Calculations on BaSrPb (P4/nmm) with r2SCAN yield a density of 5.475 g/cm³, a mean distance to the nearest neighbour of 3.438 Å, a lattice constant a of 5.495 Å, a lattice constant c of 8.682 Å and a mean distance from the Sr site to its 4 nearest neighbours of 3.422 Å. Measurements on HgTe (F-43m) at ambient pressure find a density of 8.079 g/cm³ (single crystal, 290 K). With r2SCAN, we obtain for HgTe (P6$_3$/mmc) (at 4 gigapascals) a lattice constant a of 4.769 Å, a lattice constant c of 6.547 Å, a density of 8.451 g/cm³, a mean distance to the nearest neighbour of 2.754 Å and a mean distance from the Hg site to its 3 nearest neighbours of 2.754 Å. With r2SCAN+rVV10, we obtain for Ti3CoPd2Ge3 (Amm2) (+0.5% biaxial strain in the (001) plane) a density of states within about 0.2 eV of the Fermi level of 0.758 states/eV per atom. With PBEsol, we obtain for Sb$_5$GaP$_5$As (Pmm2) a density of states within about 0.4 eV of the Fermi level of 0.384 states/eV per atom. With LDA, we obtain for MnPd$_2$Li (Fm$\bar{3}$m) a density of states within about 0.2 eV of the Fermi level of 0.299 states/eV per atom, a mean Fermi velocity of 6.255 10⁵ m/s, a spin polarisation near the Fermi level of -8.12 % and a largest spin moment on one atom of 3.701 μB. Calculations on Cd$_2$MgS$_3$ (Cc) with HSE06 yield a calculated smallest direct gap of 2.740 eV. With LDA (VWN), we obtain for PtNi (R$\bar{3}$m) (nonmagnetic calculation) (remark: doubtful: it includes the strain energy of another functional's geometry) an energy relative to the ferromagnetic start of 31.56 meV per Ni atom. With SCAN, we obtain for CrPt$_2$In (P4/mmm) a largest spin moment on one atom of 3.706 μB. Calculations on orthorhombic perovskite SrZrO$_3$ (Pnma) with CAM-B3LYP yield a calculated band gap of 8.6 eV. With r2SCAN, we obtain for MgTi4Ag2Zn (R-3m) a volume of 17 Å³/atom. Calculations on V$_2$FeNi$_3$ (P4/mmm) with LDA+SOC yield a net magnetic moment of 0.5 μB/atom. With WC, we obtain for W$_2$In$_2$C (P6$_3$/mmc) a density of states within about 0.2 eV of the Fermi level of 0.519 states/eV per atom.